DFT results

- sapphire (alumina), palladium on the aluminum site (Pd$_\text{Al}$), net spin 2 μB at charge -1 and 1 μB at charge -2: HSE06 (remark: such values missed their lab check) spectral width of the emission at T = 0 K (e⁻ capture, initial q = -1) 0.67 eV, FWHM at 0 K of the luminescence from hole capture by a centre of charge -2 0.66 eV
- monoclinic hafnium oxide, ruthenium interstitial (Ru$_\text{i}$), net spin 1 μB at charge +3 and 2 μB at charge +2: r²SCAN (remark: a lower electronic state was found; the spin is unsure; such values missed their lab check) spectral width of the emission at T = 0 K (e⁻ capture, initial q = +3) 0.63 eV
- monoclinic gallium oxide, oxygen-site vacancy (V$_\text{O}$), on the O site with 4 Ga neighbours at a mean 2.01 Å, net spin 0 μB at charge +2 and 1 μB at charge +1, in a metastable form at charge +1: HISS (remark: one charge is never the lowest (negative U); the host also self-traps holes; such values missed their lab check) FWHM at 0 K of the luminescence from hole capture by a centre of charge +1 0.56 eV
- monoclinic zirconia, tellurium on the oxygen site (Te$_\text{O}$), on the O site with 3 Zr neighbours at a mean 2.09 Å, net spin 1 μB at charge +1 and 0 μB at charge 0: r²SCAN (remark: it has rearranged away from the named sites; one charge is never the lowest (negative U); such values missed their lab check) spectral width of the emission at T = 0 K (e⁻ capture, initial q = +1) 0.48 eV
- Si (silicon), selenium–antimony complex (Se$_\text{Si}$–Sb$_\text{Si}$), net spin 0 μB at charge +1 and 1 μB at charge 0: DD-r2SCAN (remark: it has rearranged away from the named sites; such values missed their lab check) spectral width of the emission at T = 0 K (e⁻ capture, initial q = +1) 0.07 eV, FWHM at 0 K of the luminescence from hole capture by a centre of charge 0 0.08 eV
- C [Fd-3m], Fe on C's site, net spin 1 μB at charge +1 and 0 μB at charge 0: HSE06 (remark: such values missed their lab check) spectral width of the emission at T = 0 K (e⁻ capture, initial q = +1) 0.21 eV, FWHM at 0 K of the luminescence from hole capture by a centre of charge 0 0.20 eV
- β-silicon nitride, iridium on the silicon site (Ir$_\text{Si}$), net spin 2 μB at charge -1 and 1 μB at charge -2: r²SCAN (remark: the spin is unsure; such values missed their lab check) FWHM at 0 K of the luminescence from hole capture by a centre of charge -2 0.46 eV
- zinc-blende GaAs [F-43m], Ni on Ga's site, net spin 2 μB at charge -1 and 1 μB at charge -2: DD-r2SCAN (remark: such values missed their lab check) FWHM at 0 K of the luminescence from hole capture by a centre of charge -2 0.12 eV
- GaN (gallium nitride), vacancy–calcium complex (V$_\text{N}$–Ca$_\text{Ga}$), net spin 0 μB at charge +2 and 1 μB at charge +1: DD-r2SCAN (remark: such values missed their lab check) spectral width of the emission at T = 0 K (e⁻ capture, initial q = +2) 0.40 eV
- HfSiO$_4$ (hafnium silicate) [I4$_1$/amd, #141], silicon-site vacancy (V$_\text{Si}$), net spin 1 μB at charge -3 and 0 μB at charge -4, in a metastable form at charge -3: HISS (remark: one charge is never the lowest (negative U); an unsure charge correction; such values missed their lab check) spectral width of the emission at T = 0 K (e⁻ capture, initial q = -3) 0.61 eV
- A-type lanthanum oxide, oxygen-site vacancy (V$_\text{O}$), on the O site with 6 La neighbours at a mean 2.73 Å, net spin 1 μB at charge +1 and 0 μB at charge 0: DD-r2SCAN (remark: the host also self-traps holes; such values missed their lab check) FWHM at 0 K of the luminescence from hole capture by a centre of charge 0 0.40 eV
- 4H-silicon carbide, hydrogen–carbon complex (H$_\text{i}$–C$_\text{Si}$), on the hexagonal site of Si, net spin 0 μB at charge +1 and 1 μB at charge 0, in a metastable form at charge +1: HISS (remark: such values missed their lab check) spectral width of the emission at T = 0 K (e⁻ capture, initial q = +1) 0.43 eV, FWHM at 0 K of the luminescence from hole capture by a centre of charge 0 0.44 eV
- alpha-quartz SiO2 [P3221], Cr on Si's site, net spin 2 μB at charge 0 and 3 μB at charge -1: DD-r2SCAN (remark: such values missed their lab check) spectral width of the emission at T = 0 K (e⁻ capture, initial q = 0) 0.65 eV, FWHM at 0 K of the luminescence from hole capture by a centre of charge -1 0.66 eV
- Si$_2$N$_2$O (disilicon dinitride oxide) [Cmc2$_1$, #36], oxygen-site vacancy (V$_\text{O}$), net spin 1 μB at charge +1 and 0 μB at charge 0: DD-r2SCAN (remark: one charge is never the lowest (negative U); such values missed their lab check) spectral width of the emission at T = 0 K (e⁻ capture, initial q = +1) 0.71 eV
- InGaZnO$_4$ (IGZO) [P2/m, #10], zinc-site vacancy (V$_\text{Zn}$), with its cations ordered, net spin 1 μB at charge -1 and 0 μB at charge -2: DD-r2SCAN (remark: one charge is never the lowest (negative U); such values missed their lab check) spectral width of the emission at T = 0 K (e⁻ capture, initial q = -1) 0.53 eV
- bixbyite In2O3 [Ia-3], vanadium (V, which isn't a vacancy) on In's site, on the In site with 6 O neighbours at a mean 2.19 Å, net spin 1 μB at charge +1 and 2 μB at charge 0: r²SCAN (remark: one charge would lose its carrier to a band; the host also self-traps holes; such values missed their lab check) FWHM at 0 K of the luminescence from hole capture by a centre of charge 0 0.47 eV
- Ge (germanium), substitutional cobalt (Co$_\text{Ge}$), net spin 2 μB at charge -1 and 3 μB at charge -2: r²SCAN (remark: depends on the cell's size; this level is far from its measurements; such values missed their lab check) spectral width of the emission at T = 0 K (e⁻ capture, initial q = -1) 0.05 eV